Computed values

With r²SCAN, we obtain for SrBaCs2F6 (P21/c) an average net Bader charge per Cs atom of 0.91 e, an average net Bader charge per Ba atom of 1.69 e, an average net Bader charge per Sr atom of 1.70 e and an average net Bader charge per F atom of -0.87 e.
With r²SCAN, we obtain for Bi3Pd12Sc (P4/mmm) an average net Bader charge per Sc atom of 1.68 e, an average net Bader charge per Pd atom of -0.31 e and an average net Bader charge per Bi atom of 0.66 e.
With r²SCAN, we obtain for Au4Ca4Ba3 (Immm) an average net Bader charge per Ba atom of 1.12 e, an average net Bader charge per Ca atom of 1.22 e and an average net Bader charge per Au atom of -2.06 e.
Calculations on In4Pd4Ba3 (I-43m) with r²SCAN yield an average net Bader charge per Ba atom of 1.19 e, an average net Bader charge per Pd atom of -0.81 e and an average net Bader charge per In atom of -0.08 e.
With r²SCAN, we obtain for InPtNi2 (I4/mmm) an average net Bader charge per Ni atom of 0.05 e, an average net Bader charge per Pt atom of -0.83 e and an average net Bader charge per In atom of 0.73 e.
With r2SCAN+rVV10, we obtain for 1T-titanium ditelluride (P-3m1) an average net Bader charge per Ti atom of 1.48 e and an average net Bader charge per Te atom of -0.74 e.
Calculations on FeMnNbHf (F-43m) with r²SCAN yield an average net Bader charge per Hf atom of 1.29 e, an average net Bader charge per Nb atom of 0.69 e, an average net Bader charge per Mn atom of -0.89 e and an average net Bader charge per Fe atom of -1.09 e.
With r2SCAN+rVV10, we obtain for Np3YTl4S8 (R-3m) an average net Bader charge per Tl atom of 0.60 e, an average net Bader charge per Y atom of 2.00 e, an average net Bader charge per Np atom of 1.86 e and an average net Bader charge per S atom of -1.25 e.
With r²SCAN, we obtain for Zn4La2Ge3Si (P-4m2) an average net Bader charge per La atom of 1.53 e, an average net Bader charge per Zn atom of 0.03 e, an average net Bader charge per Ge atom of -0.84 e and an average net Bader charge per Si atom of -0.65 e.
Calculations on BaIr6In12 (R-3m) with r²SCAN yield an average net Bader charge per Ba atom of 1.33 e, an average net Bader charge per Ir atom of -1.25 e and an average net Bader charge per In atom of 0.52 e.
With r²SCAN, we obtain for ThCaN2 (I41/amd) an average net Bader charge per Ca atom of 1.46 e, an average net Bader charge per Th atom of 2.34 e and an average net Bader charge per N atom of -1.90 e.
Calculations on Al2MgLa2 (P4/mbm) with r²SCAN yield an average net Bader charge per La atom of 1.13 e, an average net Bader charge per Mg atom of 0.94 e and an average net Bader charge per Al atom of -1.60 e.